Relaxed structures from a DFT study of As substituting for Si at the coincidence interface of Si-terminated CoSi2(111) with N-terminated wurtzite AlN(000-1)

They can include metastable forms and reference structures, such as a clean host or a free molecule. Learned potentials proposed many of the starting structures, and made any amorphous part.

A periodic cell (Al52AsCo36N52Si71), relaxed in r2SCAN with the first 53 atoms held:
212
Lattice="11.2757 0 0 -5.6379 9.765 0 -1.1469 0.1713 22.6088" pbc="T T T"
Co 1.336 0.037 0.411
Co 5.09 0.062 0.425
Co 3.143 3.246 0.444
Co -0.554 3.274 0.433
Co -2.417 6.636 0.377
Co 5.113 6.554 0.401
Co 3.284 9.759 0.373
Co 6.971 3.286 0.582
Si -0.534 5.492 1.172
Si 3.195 5.456 1.185
Si 1.358 8.713 1.197
Si 5.07 2.213 1.343
Si 8.859 2.172 1.307
Si 6.989 5.485 1.274
Si 5.119 8.709 1.316
Si -2.42 8.757 1.317
Si 1.305 2.182 1.351
N 0.176 6.709 19.482
N 4.488 2.232 19.63
N 7.559 2.936 19.614
N -0.649 3.712 19.625
N 2.351 4.533 19.625
N 5.415 5.24 19.62
N -2.798 5.924 19.609
N 3.19 7.514 19.621
N -2.012 8.928 19.637
N 0.988 9.7 19.614
N 9.715 0.719 19.677
N 1.488 1.466 19.693
N -5.023 8.213 19.681
Al 6.229 1.706 20.177
Al 4.09 4 20.186
Al 7.144 4.7 20.184
Al -1.04 5.482 20.207
Al 1.856 6.281 20.202
Al -0.272 8.388 20.196
Al 3.259 0.918 20.273
Al -1.973 2.517 20.271
Al 1.117 3.248 20.291
Al 4.889 6.96 20.266
Al -3.301 7.631 20.295
Al 2.716 9.279 20.291
Al 0.179 0.21 20.4
Si 0.177 4.501 22.486
Si -5.459 7.832 22.547
Si 2.111 7.807 22.468
Si -1.71 7.852 22.473
Si -1.66 1.294 22.553
Si 2.057 1.276 22.568
Si 5.848 1.311 22.583
Si 3.943 4.515 22.59
Si -3.594 4.557 22.588
Co 0.189 6.721 22.59
Si 5.099 6.534 2.743
Si -2.414 6.569 2.74
Si 1.362 6.55 2.706
Si 3.247 9.77 2.75
Si 1.344 0.027 2.782
Si 5.088 0.037 2.777
Si -0.52 3.255 2.769
Si 3.217 3.256 2.789
Si 6.97 3.266 2.842
Co -0.489 5.465 3.421
Co 8.876 2.151 3.545
Co 3.203 5.448 3.464
Co 6.976 5.479 3.52
Co 1.349 8.702 3.465
Co 1.356 2.18 3.613
Co 5.084 2.17 3.627
Co -2.433 8.724 3.584
Co 5.113 8.684 3.57
Si -2.387 4.375 4.133
Si -0.515 1.082 4.349
Si 6.987 1.079 4.345
Si 1.351 4.353 4.316
Si 5.091 4.374 4.293
Si -0.534 7.627 4.25
Si 3.21 7.61 4.302
Si -4.289 7.628 4.365
Si 3.211 1.092 4.456
Si -0.474 5.444 5.707
Si 8.9 2.12 5.785
Si 3.199 5.433 5.76
Si 6.969 5.471 5.76
Si 1.325 8.685 5.787
Si 5.154 8.682 5.841
Si 1.378 2.148 5.891
Si 5.104 2.13 5.882
Si -2.441 8.725 5.87
Co -2.377 4.346 6.358
Co -0.538 7.595 6.523
Co 5.122 4.39 6.625
Co 3.172 7.583 6.61
Co -0.501 1.061 6.698
Co 7.026 1.074 6.727
Co 1.366 4.374 6.7
Co -4.303 7.618 6.803
Co 3.196 1.044 6.898
Si -0.552 3.265 7.122
Si 7.072 3.281 7.061
Si -2.393 6.467 7.065
Si 3.293 9.701 7.147
Si 3.256 3.245 7.25
Si 5.026 6.547 7.167
Si -0.495 9.742 7.335
Si 1.24 6.545 7.357
Si -4.323 9.793 7.643
Si -2.413 4.316 8.611
Si 5.337 3.633 8.749
Si -0.907 7.51 8.76
Si 3.124 7.085 8.873
Si -0.499 1.322 8.956
Si 1.85 4.372 8.963
Si -4.776 7.766 9.025
As 7.971 0.583 9.238
Co 7.293 2.738 9.259
Co -0.28 3.764 9.301
Co 5.194 5.866 9.283
Co -2.942 6.413 9.259
Co 3.478 2.533 9.401
Co -1.294 9.672 9.413
Co 0.965 6.439 9.714
Si 5.606 1.598 10.228
Si 9.284 2.569 10.277
Si 7.018 4.826 10.255
Si -1.092 5.585 10.339
Co -4.981 9.702 10.29
Si 1.207 2.545 10.416
Si 3.885 4.442 10.422
Si -3.042 8.244 10.501
Co 2.505 8.517 10.472
Si 0.274 8.578 10.524
Si 2.796 0.825 10.628
Si 4.711 7.725 10.583
N 6.074 1.727 12.073
N 9.254 2.464 12.072
N 7.071 4.776 12.094
N 1.068 3.125 12.167
N 4.021 4.118 12.184
N -1.146 5.491 12.15
N 0.183 0.231 12.305
N 1.883 6.239 12.302
N 4.952 7.125 12.277
N -3.216 7.819 12.265
N -0.233 8.5 12.273
N 3.142 0.987 12.388
N 2.736 9.256 12.352
Al 7.465 2.967 12.613
Al 9.718 0.679 12.734
Al -0.685 3.705 12.677
Al 5.359 5.347 12.744
Al -2.875 6.016 12.714
Al 4.419 2.304 12.777
Al 2.26 4.521 12.78
Al 0.202 6.732 12.782
Al 3.141 7.507 12.831
Al -4.987 8.316 12.849
Al 1.048 9.791 12.809
Al 1.409 1.435 12.943
Al -1.931 9.03 12.897
N 7.522 2.979 14.552
N -0.7 3.722 14.585
N 5.368 5.257 14.639
N -2.883 5.984 14.615
N 9.714 0.747 14.661
N 4.487 2.27 14.668
N 2.315 4.46 14.673
N 0.138 6.74 14.683
N 3.209 7.494 14.726
N -5.013 8.245 14.731
N -1.992 9.004 14.749
N 1.01 9.781 14.695
N 1.453 1.483 14.789
Al 6.225 1.759 15.25
Al -2.012 2.481 15.212
Al 7.101 4.728 15.21
Al -1.15 5.468 15.209
Al 1.898 6.236 15.221
Al 2.769 9.265 15.238
Al 0.147 0.225 15.311
Al 3.201 0.997 15.306
Al 1.017 3.236 15.29
Al 4.058 4.013 15.261
Al 4.942 7.006 15.278
Al -3.295 7.729 15.287
Al -0.258 8.499 15.273
N 6.232 1.739 17.146
N -1.996 2.478 17.122
N 7.115 4.717 17.116
N -1.136 5.45 17.092
N 1.914 6.236 17.112
N -0.27 8.489 17.142
N 2.767 9.26 17.146
N 0.164 0.218 17.201
N 3.204 0.973 17.191
N 1.039 3.232 17.174
N 4.074 3.996 17.155
N 4.946 6.99 17.17
N -3.3 7.712 17.171
Al 0.169 6.719 17.632
Al 4.495 2.237 17.74
Al 7.553 2.967 17.72
Al -0.692 3.721 17.733
Al 2.332 4.505 17.731
Al 5.389 5.243 17.727
Al -2.844 5.959 17.718
Al 3.197 7.503 17.716
Al -2.003 8.968 17.743
Al 1.028 9.731 17.719
Al 9.708 0.725 17.77
Al 1.464 1.472 17.785
Al -5.031 8.233 17.782

A periodic cell (Al52AsCo36N52Si71), relaxed in r2SCAN with the first 53 atoms held:
212
Lattice="11.2757 0 0 -5.6379 9.765 0 -1.1469 0.1713 22.6088" pbc="T T T"
Co 1.336 0.037 0.411
Co 5.09 0.062 0.425
Co 3.143 3.246 0.444
Co -0.554 3.274 0.433
Co -2.417 6.636 0.377
Co 5.113 6.554 0.401
Co 3.284 9.759 0.373
Co 6.971 3.286 0.582
Si -0.534 5.492 1.172
Si 3.195 5.456 1.185
Si 1.358 8.713 1.197
Si 5.07 2.213 1.343
Si 8.859 2.172 1.307
Si 6.989 5.485 1.274
Si 5.119 8.709 1.316
Si -2.42 8.757 1.317
Si 1.305 2.182 1.351
N 0.176 6.709 19.482
N 4.488 2.232 19.63
N 7.559 2.936 19.614
N -0.649 3.712 19.625
N 2.351 4.533 19.625
N 5.415 5.24 19.62
N -2.798 5.924 19.609
N 3.19 7.514 19.621
N -2.012 8.928 19.637
N 0.988 9.7 19.614
N 9.715 0.719 19.677
N 1.488 1.466 19.693
N -5.023 8.213 19.681
Al 6.229 1.706 20.177
Al 4.09 4 20.186
Al 7.144 4.7 20.184
Al -1.04 5.482 20.207
Al 1.856 6.281 20.202
Al -0.272 8.388 20.196
Al 3.259 0.918 20.273
Al -1.973 2.517 20.271
Al 1.117 3.248 20.291
Al 4.889 6.96 20.266
Al -3.301 7.631 20.295
Al 2.716 9.279 20.291
Al 0.179 0.21 20.4
Si 0.177 4.501 22.486
Si -5.459 7.832 22.547
Si 2.111 7.807 22.468
Si -1.71 7.852 22.473
Si -1.66 1.294 22.553
Si 2.057 1.276 22.568
Si 5.848 1.311 22.583
Si 3.943 4.515 22.59
Si -3.594 4.557 22.588
Co 0.189 6.721 22.59
Si 8.865 0.03 2.748
Si -2.425 6.581 2.745
Si 1.346 6.566 2.716
Si 1.339 0.037 2.789
Si 5.086 0.053 2.775
Si -0.536 3.27 2.774
Si 3.199 3.264 2.802
Si 6.968 3.277 2.848
Si 5.097 6.57 2.755
Co -0.514 5.484 3.426
Co 3.2 5.477 3.439
Co 6.967 5.49 3.517
Co 1.333 8.722 3.474
Co 1.322 2.172 3.635
Co 5.076 2.184 3.634
Co 8.871 2.169 3.573
Co -2.417 8.737 3.583
Co 5.088 8.741 3.588
Si -2.404 4.39 4.18
Si 1.339 4.379 4.278
Si 5.075 4.399 4.28
Si -0.534 7.642 4.299
Si 3.202 7.636 4.308
Si -4.307 7.66 4.327
Si -0.548 1.113 4.44
Si 6.986 1.103 4.373
Si 3.195 1.109 4.465
Si -0.511 5.492 5.716
Si 3.191 5.481 5.731
Si 8.873 2.17 5.833
Si 6.947 5.534 5.766
Si 1.342 8.725 5.791
Si 1.325 2.131 5.933
Si 5.082 2.172 5.891
Si -2.414 8.733 5.868
Si 5.064 8.796 5.895
Co -2.425 4.43 6.422
Co 1.356 4.405 6.573
Co 5.069 4.434 6.603
Co -0.496 7.612 6.625
Co 3.16 7.624 6.602
Co -4.322 7.724 6.649
Co 7.052 1.11 6.796
Co 3.18 1.065 6.891
Co -0.596 1.13 6.959
Si 7.006 3.346 7.077
Si -0.565 3.389 7.117
Si -2.442 6.551 7.148
Si 5.063 6.604 7.138
Si 3.191 3.282 7.254
Si -0.509 9.774 7.28
Si 1.326 6.494 7.435
Si 3.193 9.634 7.566
Si -4.34 9.765 7.743
Si -2.438 4.141 8.719
Si 5.224 3.747 8.754
Si 1.297 4.227 8.813
Si 3.197 7.302 8.845
Si -0.657 7.297 8.886
Si -4.493 7.423 8.909
Si 6.923 0.538 9.025
Si -0.775 0.736 9.222
Co 7.13 2.752 9.228
Co 5.076 5.938 9.246
Co -0.568 3.044 9.291
Co 3.398 2.574 9.409
Co -2.571 6.258 9.36
Co -0.964 9.549 9.452
Co 1.439 6.276 10.062
Si 6.998 4.903 10.186
Co 2.922 9.135 10.15
Co -4.762 9.517 10.246
Si 5.443 1.802 10.346
Si 8.927 2.113 10.347
As 3.46 4.672 10.272
Si -0.749 5.21 10.28
Si 1.196 2.322 10.397
Si 4.938 7.811 10.491
Si -2.87 8.138 10.474
Si 0.636 8.425 10.519
Si 2.984 0.745 10.59
N 7.064 4.784 12.047
N 6.046 1.75 12.125
N 9.168 2.371 12.127
N 1.085 3.034 12.132
N -1.039 5.353 12.101
N 1.897 6.197 12.219
N 4.962 7.132 12.187
N -3.106 7.756 12.248
N -0.078 8.46 12.215
N 2.772 9.246 12.238
N 0.238 0.18 12.293
N 3.998 4.096 12.258
N 3.213 0.925 12.377
Al 7.433 2.986 12.644
Al -2.795 5.937 12.638
Al 9.759 0.628 12.743
Al -0.687 3.569 12.654
Al 5.338 5.328 12.696
Al 3.154 7.496 12.744
Al 4.399 2.311 12.828
Al 2.252 4.462 12.779
Al 0.224 6.666 12.759
Al -4.917 8.264 12.812
Al 1.099 9.813 12.801
Al 1.474 1.367 12.926
Al -1.823 8.984 12.86
N 7.521 2.971 14.573
N -0.688 3.662 14.575
N 5.381 5.25 14.615
N -2.842 5.94 14.568
N 9.74 0.701 14.66
N 4.49 2.251 14.704
N 2.3 4.446 14.674
N 0.16 6.707 14.655
N 3.214 7.474 14.661
N -4.976 8.206 14.699
N -1.941 8.971 14.718
N 1.048 9.768 14.681
N 1.486 1.446 14.775
Al -2.007 2.445 15.205
Al 4.063 4.009 15.245
Al 7.114 4.724 15.198
Al -1.126 5.42 15.187
Al 1.914 6.218 15.219
Al 4.956 6.989 15.248
Al 2.792 9.234 15.242
Al 0.18 0.187 15.295
Al 3.226 0.958 15.307
Al 6.234 1.745 15.257
Al 1.027 3.196 15.284
Al -3.252 7.689 15.25
Al -0.221 8.47 15.261
N -1.989 2.458 17.119
N 4.08 3.99 17.148
N 7.123 4.712 17.11
N -1.121 5.432 17.078
N 1.926 6.229 17.105
N 4.951 6.983 17.149
N -3.282 7.694 17.148
N -0.252 8.472 17.131
N 2.778 9.24 17.142
N 0.178 0.199 17.19
N 3.215 0.95 17.191
N 6.241 1.723 17.15
N 1.049 3.211 17.171
Al 0.178 6.704 17.631
Al 4.501 2.227 17.734
Al 7.561 2.958 17.716
Al -0.684 3.703 17.728
Al 2.339 4.492 17.727
Al 5.395 5.237 17.72
Al -2.831 5.946 17.712
Al 3.209 7.49 17.72
Al -1.99 8.95 17.739
Al 1.038 9.719 17.721
Al 9.721 0.709 17.766
Al 1.475 1.454 17.783
Al -5.016 8.216 17.772

A periodic cell (Al52AsCo36N52Si71), relaxed in r2SCAN with the first 53 atoms held:
212
Lattice="11.2757 0 0 -5.6379 9.765 0 -1.1469 0.1713 22.6088" pbc="T T T"
Co 1.336 0.037 0.411
Co 5.09 0.062 0.425
Co 3.143 3.246 0.444
Co -0.554 3.274 0.433
Co -2.417 6.636 0.377
Co 5.113 6.554 0.401
Co 3.284 9.759 0.373
Co 6.971 3.286 0.582
Si -0.534 5.492 1.172
Si 3.195 5.456 1.185
Si 1.358 8.713 1.197
Si 5.07 2.213 1.343
Si 8.859 2.172 1.307
Si 6.989 5.485 1.274
Si 5.119 8.709 1.316
Si -2.42 8.757 1.317
Si 1.305 2.182 1.351
N 0.176 6.709 19.482
N 4.488 2.232 19.63
N 7.559 2.936 19.614
N -0.649 3.712 19.625
N 2.351 4.533 19.625
N 5.415 5.24 19.62
N -2.798 5.924 19.609
N 3.19 7.514 19.621
N -2.012 8.928 19.637
N 0.988 9.7 19.614
N 9.715 0.719 19.677
N 1.488 1.466 19.693
N -5.023 8.213 19.681
Al 6.229 1.706 20.177
Al 4.09 4 20.186
Al 7.144 4.7 20.184
Al -1.04 5.482 20.207
Al 1.856 6.281 20.202
Al -0.272 8.388 20.196
Al 3.259 0.918 20.273
Al -1.973 2.517 20.271
Al 1.117 3.248 20.291
Al 4.889 6.96 20.266
Al -3.301 7.631 20.295
Al 2.716 9.279 20.291
Al 0.179 0.21 20.4
Si 0.177 4.501 22.486
Si -5.459 7.832 22.547
Si 2.111 7.807 22.468
Si -1.71 7.852 22.473
Si -1.66 1.294 22.553
Si 2.057 1.276 22.568
Si 5.848 1.311 22.583
Si 3.943 4.515 22.59
Si -3.594 4.557 22.588
Co 0.189 6.721 22.59
Si 8.868 0.033 2.746
Si -2.422 6.58 2.748
Si 1.349 6.567 2.715
Si 1.34 0.044 2.79
Si 5.088 0.053 2.773
Si -0.529 3.272 2.775
Si 3.204 3.267 2.799
Si 6.969 3.271 2.847
Si 5.097 6.567 2.754
Co -0.508 5.484 3.429
Co 3.2 5.477 3.443
Co 6.967 5.48 3.512
Co 1.338 8.725 3.468
Co 1.334 2.182 3.64
Co 5.076 2.18 3.639
Co 8.879 2.171 3.57
Co -2.42 8.744 3.58
Co 5.089 8.743 3.581
Si -2.401 4.391 4.173
Si 1.345 4.381 4.298
Si 5.074 4.393 4.29
Si -0.536 7.65 4.283
Si 3.206 7.638 4.302
Si -4.309 7.651 4.299
Si -0.535 1.117 4.434
Si 6.992 1.108 4.368
Si 3.197 1.111 4.474
Si -0.503 5.505 5.718
Si 3.2 5.481 5.729
Si 8.895 2.171 5.829
Si 6.947 5.516 5.76
Si 1.351 8.736 5.778
Si 1.347 2.157 5.937
Si 5.078 2.177 5.9
Si -2.438 8.748 5.871
Si 5.064 8.796 5.882
Co -2.408 4.434 6.416
Co 1.375 4.43 6.621
Co 5.061 4.41 6.624
Co -0.517 7.644 6.595
Co 3.172 7.632 6.596
Co -4.34 7.697 6.601
Co 7.077 1.111 6.785
Co -0.559 1.148 6.931
Co 3.17 1.063 6.951
Si 7.028 3.348 7.069
Si -0.556 3.397 7.122
Si -2.452 6.562 7.136
Si 5.053 6.581 7.124
Si 3.19 3.28 7.336
Si -0.492 9.79 7.263
Si 1.303 6.579 7.369
Si 3.238 9.64 7.577
Si -4.366 9.701 7.704
Si -2.376 4.135 8.714
Si 5.264 3.694 8.754
Si 1.248 4.516 8.83
Si -4.546 7.315 8.84
Si 3.183 7.263 8.837
Si -0.718 7.39 8.863
Si 6.985 0.537 8.999
Si -0.689 0.778 9.198
Co 7.211 2.752 9.218
Co 4.999 5.823 9.221
Co -0.451 3.093 9.317
Co 3.592 2.37 9.421
Co -2.574 6.237 9.352
Co -0.908 9.675 9.429
Co 1.413 6.383 10.097
Co 2.942 9.108 10.142
Si 7.002 4.892 10.174
Co -4.892 9.226 10.206
Si 9.016 2.145 10.336
Si -0.763 5.279 10.299
As 2.76 0.585 10.416
Si 5.597 1.823 10.383
Si 1.428 2.741 10.407
Si 3.603 4.404 10.357
Si 4.905 7.589 10.517
Si 0.608 8.467 10.51
Si -3.044 7.927 10.561
N 9.2 2.386 12.124
N 3.978 4.092 12.148
N 7.062 4.767 12.05
N -1.04 5.368 12.123
N 6.074 1.755 12.153
N 1.141 3.094 12.165
N 1.894 6.217 12.202
N 4.93 7.079 12.244
N -0.106 8.483 12.212
N 2.767 9.249 12.234
N 0.217 0.175 12.263
N -3.135 7.724 12.319
N 3.172 0.895 12.365
Al 9.755 0.629 12.733
Al 7.461 2.983 12.655
Al -0.668 3.589 12.654
Al 5.336 5.296 12.701
Al -2.802 5.906 12.677
Al 4.372 2.285 12.778
Al 2.273 4.514 12.803
Al 0.222 6.686 12.755
Al 3.139 7.504 12.758
Al -4.964 8.261 12.811
Al 1.098 9.807 12.813
Al 1.451 1.364 12.9
Al -1.844 8.982 12.865
N 7.527 2.967 14.578
N -0.68 3.665 14.573
N 5.372 5.227 14.613
N -2.847 5.927 14.591
N 9.734 0.703 14.657
N 4.477 2.248 14.667
N 2.317 4.459 14.68
N 0.16 6.711 14.655
N 3.205 7.478 14.671
N -4.992 8.204 14.702
N -1.95 8.967 14.723
N 1.043 9.765 14.686
N 1.473 1.448 14.756
Al 6.226 1.744 15.246
Al -2.001 2.445 15.208
Al 7.109 4.713 15.209
Al -1.122 5.42 15.193
Al 1.911 6.227 15.232
Al 4.947 6.98 15.245
Al -3.264 7.687 15.249
Al 2.79 9.239 15.248
Al 0.172 0.188 15.293
Al 3.214 0.957 15.292
Al 1.033 3.199 15.279
Al 4.065 3.995 15.259
Al -0.228 8.471 15.265
N 6.235 1.724 17.142
N -1.988 2.459 17.119
N 7.119 4.709 17.115
N -1.121 5.431 17.081
N 1.923 6.229 17.113
N 4.948 6.978 17.147
N -3.287 7.693 17.147
N -0.256 8.472 17.133
N 2.777 9.242 17.146
N 0.176 0.2 17.188
N 3.211 0.952 17.181
N 1.051 3.211 17.166
N 4.08 3.984 17.152
Al 0.176 6.705 17.635
Al 4.498 2.222 17.737
Al 7.559 2.955 17.717
Al -0.683 3.703 17.73
Al 2.338 4.491 17.73
Al 5.393 5.234 17.725
Al -2.833 5.946 17.713
Al 3.208 7.491 17.722
Al -1.995 8.95 17.737
Al 1.035 9.719 17.721
Al 9.721 0.71 17.768
Al 1.473 1.454 17.783
Al -5.02 8.215 17.771

A slab (Al52AsCo36N52Si71, net moment 8 μB), relaxed in r2SCAN with the first 53 atoms held:
212
Lattice="11.2757 0 0 -5.6379 9.765 0 0 0 33.66" pbc="T T F"
N 0.176 6.709 13.651
N 9.715 0.719 13.846
N 4.488 2.232 13.799
N 7.559 2.936 13.782
N -0.649 3.712 13.794
N 2.351 4.533 13.793
N 5.415 5.24 13.789
N -2.798 5.924 13.778
N 3.19 7.514 13.79
N 6.253 8.213 13.85
N -2.012 8.928 13.806
N 0.988 9.7 13.783
N 1.488 1.466 13.862
Al 6.229 1.706 14.346
Al 3.259 0.918 14.441
Al 9.303 2.517 14.44
Al 4.09 4 14.354
Al 7.144 4.7 14.353
Al -1.04 5.482 14.376
Al 1.856 6.281 14.371
Al 4.889 6.96 14.434
Al -0.272 8.388 14.364
Al 1.117 3.248 14.46
Al -3.301 7.631 14.463
Al 2.716 9.279 14.459
Al 0.179 0.21 14.569
Si 2.111 7.807 16.637
Si -1.71 7.852 16.642
Si 2.057 1.276 16.737
Si 9.616 1.294 16.721
Si 0.177 4.501 16.654
Si 5.817 7.832 16.716
Si 5.848 1.311 16.752
Si 3.943 4.515 16.758
Si 7.682 4.557 16.756
Co 0.189 6.721 16.759
Co 0.189 0.208 17.189
Co 3.943 0.233 17.203
Co 7.775 0.165 17.151
Co -1.701 3.445 17.211
Co 1.996 3.418 17.222
Co 3.966 6.725 17.178
Co -3.564 6.808 17.154
Co 5.824 3.458 17.36
Si -1.681 5.663 17.95
Si 2.048 5.628 17.963
Si 0.211 8.884 17.974
Si 7.712 2.344 18.084
Si 0.158 2.354 18.128
Si 3.924 2.384 18.12
Si 5.842 5.656 18.052
Si -3.567 8.929 18.094
Si 3.972 8.88 18.094
N 3.216 0.968 6.537
N 9.28 2.467 6.5
N -1.122 5.465 6.548
N 4.951 6.968 6.5
N -0.26 8.471 6.539
N 0.175 0.207 6.617
N 6.244 1.714 6.627
N 1.04 3.209 6.616
N 4.081 3.968 6.551
N 7.111 4.72 6.625
N 1.91 6.225 6.622
N -3.29 7.731 6.614
N 2.782 9.23 6.614
Al 9.705 0.783 6.947
Al 4.462 2.233 6.928
Al -0.749 3.721 6.897
Al 5.327 5.244 6.912
Al 0.121 6.737 6.909
Al 3.281 7.458 6.939
Al 6.202 8.173 6.949
Al -1.95 9.019 6.909
Al 1.001 9.681 6.95
Al 1.532 1.44 6.964
Al 7.609 2.947 6.953
Al 2.391 4.451 6.957
Al -2.806 5.96 6.951
N 9.731 0.691 8.894
N 1.466 1.464 8.904
N 4.523 2.202 8.908
N 7.544 2.968 8.904
N -0.668 3.696 8.882
N 2.339 4.465 8.897
N 5.394 5.22 8.902
N -2.875 5.972 8.891
N 0.197 6.717 8.889
N 3.206 7.483 8.887
N 6.259 8.24 8.896
N -2.011 8.961 8.888
N 1.062 9.745 8.892
Al -1.113 5.453 9.343
Al -0.262 8.475 9.348
Al 0.181 0.21 9.448
Al 3.212 0.951 9.394
Al 6.247 1.719 9.431
Al 9.299 2.458 9.382
Al 1.045 3.213 9.432
Al 4.093 3.964 9.384
Al 7.111 4.718 9.427
Al 1.918 6.223 9.403
Al 4.954 6.976 9.384
Al -3.296 7.723 9.428
Al 2.784 9.229 9.428
N 3.204 0.952 11.349
N 9.299 2.456 11.333
N 4.084 3.975 11.339
N -1.12 5.448 11.282
N 1.931 6.23 11.313
N 4.948 6.987 11.337
N -0.27 8.48 11.29
N 2.777 9.241 11.349
N 0.181 0.21 11.377
N 6.243 1.711 11.357
N 1.065 3.21 11.358
N 7.126 4.71 11.352
N -3.302 7.707 11.354
Al 0.175 6.718 11.764
Al 9.723 0.715 11.907
Al 1.483 1.459 11.916
Al 4.498 2.216 11.862
Al 7.564 2.951 11.859
Al -0.674 3.714 11.854
Al 2.351 4.488 11.864
Al 5.39 5.232 11.856
Al -2.831 5.955 11.854
Al 3.211 7.489 11.862
Al 6.249 8.222 11.91
Al -1.998 8.958 11.861
Al 1.026 9.711 11.857
Si 7.715 0.201 19.548
Si -3.569 6.734 19.54
Si 0.19 6.722 19.492
Si 3.953 6.72 19.546
Si 0.188 0.206 19.58
Si 3.946 0.216 19.566
Si -1.698 3.459 19.566
Si 2.054 3.459 19.579
Si 5.826 3.464 19.634
Co -1.669 5.652 20.229
Co 2.048 5.652 20.239
Co 0.193 8.865 20.233
Co 7.714 2.362 20.344
Co 5.833 5.652 20.321
Co -3.565 8.892 20.341
Co 3.946 8.884 20.339
Co 0.181 2.375 20.361
Co 3.935 2.375 20.366
Si 2.063 1.292 21.115
Si 5.828 1.268 21.089
Si 9.584 1.286 21.112
Si 0.187 4.558 21.087
Si 3.935 4.569 21.072
Si 7.726 4.56 21.067
Si -1.679 7.803 21.092
Si 2.063 7.801 21.096
Si 5.83 7.805 21.099
Si 7.712 2.372 22.645
Si -1.676 5.644 22.574
Si 2.067 5.643 22.58
Si 5.835 5.637 22.624
Si -3.554 8.887 22.648
Si 0.197 8.88 22.564
Si 3.949 8.884 22.647
Si 0.195 2.382 22.664
Si 3.955 2.373 22.66
Co 2.076 1.291 23.41
Co 5.834 1.269 23.388
Co 9.588 1.287 23.407
Co 0.195 4.566 23.377
Co 3.946 4.559 23.369
Co 7.723 4.555 23.363
Co -1.667 7.802 23.386
Co 2.06 7.803 23.389
Co 5.836 7.801 23.396
Si 5.835 3.463 24.136
Si 0.195 0.205 24.166
Si 3.955 0.2 24.182
Si 7.711 0.199 24.183
Si -1.679 3.471 24.152
Si 2.069 3.474 24.155
Si -3.551 6.718 24.152
Si 0.196 6.716 24.189
Si 3.946 6.721 24.152
Si 2.093 1.281 25.707
Si 5.835 1.293 25.673
Si 9.577 1.281 25.705
Si 7.718 4.55 25.67
Si 0.196 4.57 25.681
Si 3.951 4.55 25.674
Si -1.682 7.797 25.672
Si 2.076 7.798 25.674
Si 5.836 7.802 25.696
Co 0.198 0.213 26.45
Co -1.676 3.46 26.438
Co 2.071 3.46 26.441
Co 5.836 3.458 26.426
Co -3.553 6.719 26.444
Co 3.95 6.719 26.443
Co 3.972 0.198 26.48
Co 7.699 0.199 26.481
Co 0.198 6.733 26.491
Si 0.197 2.383 27.09
Si 3.953 2.393 27.078
Si 7.719 2.394 27.079
Si -1.689 5.615 27.095
Si 2.085 5.617 27.095
Si 5.838 5.627 27.085
Si -3.572 8.883 27.093
Si 3.968 8.884 27.093
As 0.199 8.885 27.38
